Simulation summary

orthorhombic Sn2Al2Sr3 (Immm)
functional: DFT-r2SCAN
ħω_p: 2.3 eV
v_F,rms: 0.47 ×10⁶ m/s
spin-summed density of states at the Fermi energy: 0.30 per eV per atom
total e–ph coupling constant: 0.37
transport electron-phonon coupling constant: 0.38
λ_tr-weighted median phonon energy: 13 meV

rhombohedral Al4Zr3C6 (R-3m)
functional: DFT-r2SCAN
ħω_p: 2.5 eV
v_F,rms: 0.45 ×10⁶ m/s
spin-summed density of states at the Fermi energy: 0.15 per eV per atom
total e–ph coupling constant: 0.22
transport electron-phonon coupling constant: 0.27
λ_tr-weighted median phonon energy: 52 meV